Simulation summary

formula; case; theory; length of the reacting Co–O bond in the first reactant [Å]; Co–O Mayer bond order in the first reactant (reacting bond); Co Hirshfeld charge (first reactant) [e]; second reactant's reacting H–O bond length [Å]; Mayer bond order of the reacting H-O bond in the second reactant
gas-phase protolysis Co(acac)2 + CH3CH(CH3)OH → Co(CH3CH(CH3)O)(acac) + Hacac; Hacac: acetylacetone (enol), acac: acetylacetonate; ωB97X-D3(BJ); 1.95; 0.97; 0.43; 0.96; 0.98